Within DFT (PBEsol), EuLiTeH (P4/nmm) is found to have a Debye temperature ΘD from the average sound velocity of 259.5 K.
Within MACE-MPA-0 (machine-learned potential), Co3Ru3Al5Ge (Cmm2) (superlattice, 1/1 stacking) is found to have a Debye temperature ΘD from the average sound velocity of 548.0 K.
Cr2NiB2 (Immm) was studied in MACE-MPA-0 (machine-learned potential), where its Debye temperature ΘD from the average sound velocity equals 788.2 K.
NiSiGe (P4/mmm) (superlattice, 2/2 stacking) was studied in hybrid DFT (HSE06), where its Debye temperature ΘD from the average sound velocity equals 357.5 K.
Within SevenNet-l3i5 (machine-learned potential), TaNbV2Cr2 (Imm2) (superlattice, 1/1 stacking) is found to have a Debye temperature ΘD from the average sound velocity of 332.7 K.
Within DFT (PBEsol), MoWSiGe3 (Cm) (superlattice, 2/2 stacking) is found to have a Debye temperature ΘD from the average sound velocity of 535.9 K.
Within PET-OMAD-S (machine-learned potential), ZnCdTaN3 (Cm) (superlattice, 1/1 stacking) is found to have a Debye temperature ΘD from the average sound velocity of 324.6 K.
Within PET-OMat-S (machine-learned potential), Sc4Mn2Fe2Si3Ge (Pm) (superlattice, 2/2 stacking) is found to have a Debye temperature ΘD from the average sound velocity of 442.9 K.
Within DFT (r2SCAN), InGaP2 (P3m1) (superlattice, 3/3 stacking) is found to have a Debye temperature ΘD from the average sound velocity of 357.4 K.
Pt2Mg3Ag3 (R-3m) (superlattice, 1/1 stacking) was studied in DFT (PBEsol), where its Debye temperature ΘD from the average sound velocity equals 268.5 K.
VIr2 (C2/m) was studied in PET-OMAD-S (machine-learned potential), where its Debye temperature ΘD from the average sound velocity equals 385.4 K.
Within rigid-ion Morse (force field), BaLiCuO2 (Imma) (superlattice, 1/1 stacking) (remark: doubtful: it relaxed to a cell whose proportions differ from the given one's by over 8%) is found to have a Debye temperature ΘD from the average sound velocity of 265.0 K.
TaAgCu2 (I4/mmm) was studied in SevenNet-0 (machine-learned potential), where its Debye temperature ΘD from the average sound velocity equals 290.6 K.
Rb2Pt3Se4 (Fmmm) was studied in PET-OMat-S (machine-learned potential), where its Debye temperature ΘD from the average sound velocity equals 96.67 K.
PdPtSi (P4/mmm) (superlattice, 2/2 stacking) was studied in DFT (PBEsol), where its Debye temperature ΘD from the average sound velocity equals 313.4 K.
Eu2Li2Te2HF (P-4m2) (superlattice, 1/1 stacking) was studied in SevenNet-0 (machine-learned potential), where its Debye temperature ΘD from the average sound velocity equals 222.0 K.
LaCoGa2Bi (P4/mmm) was studied in DFT (PBEsol), where its Debye temperature ΘD from the average sound velocity equals 232.1 K.
Within PET-MAD-S 1.6 (machine-learned potential), ZnSnGePBi (P1) is found to have a Debye temperature ΘD from the average sound velocity of 198.2 K.
Zr3Ti3CN2 (P31m) (1 + 1 superlattice) was studied in MACE-MPA-0 (machine-learned potential), where its Debye temperature ΘD from the average sound velocity equals 426.2 K.
PdCd2Cu2Au2 (Pmm2) (superlattice, 1/1 stacking) was studied in PET-MAD-S 1.6 (machine-learned potential), where its Debye temperature ΘD from the average sound velocity equals 198.3 K.
Within PET-OMat-S (machine-learned potential), Rb2K2AgAuP2 (C2) (1 + 1 superlattice) is found to have a Debye temperature ΘD from the average sound velocity of 150.6 K.
Within DFT (r2SCAN), CsZnP (P6_3/mmc) is found to have a Debye temperature ΘD from the average sound velocity of 264.6 K.
MgFePd2 (Pmmm) was studied in PET-OMat-S (machine-learned potential) (remark: not the ground state), where its Debye temperature ΘD from the average sound velocity equals 301.9 K.
Within PET-OMat-S (machine-learned potential), TaNbIr6 (P-6m2) (1 + 1 superlattice) is found to have a Debye temperature ΘD from the average sound velocity of 393.1 K.
Within SevenNet-0 (machine-learned potential), V3Cr3Au2 (R32) (superlattice, 1/1 stacking) is found to have a Debye temperature ΘD from the average sound velocity of 280.8 K.
Within PET-OMAD-S (machine-learned potential), MgCdZnHgSe4 (Pmm2) (superlattice, 1/1 stacking) is found to have a Debye temperature ΘD from the average sound velocity of 189.3 K.
TiMn2B (Cmcm) was studied in MACE-MPA-0 (machine-learned potential), where its Debye temperature ΘD from the average sound velocity equals 605.4 K.
Mn2CoNi (Cmmm) was studied in MEAM (force field), where its Debye temperature ΘD from the average sound velocity equals 403.5 K.
Sc2Ir4SnGe (P4/mmm) (superlattice, 1/1 stacking) was studied in DFT (PBEsol), where its Debye temperature ΘD from the average sound velocity equals 346.2 K.
YPdAsP (P4/nmm) was studied in DFT (PBEsol), where its Debye temperature ΘD from the average sound velocity equals 317.7 K.
Pd2AlGa (P4/mmm) (1 + 1 superlattice) was studied in hybrid DFT (HSE06), where its Debye temperature ΘD from the average sound velocity equals 306.7 K.
Mg2Pd3Au3 (Pmm2) (superlattice, 1/1 stacking) was studied in PET-OMat-S (machine-learned potential), where its Debye temperature ΘD from the average sound velocity equals 222.2 K.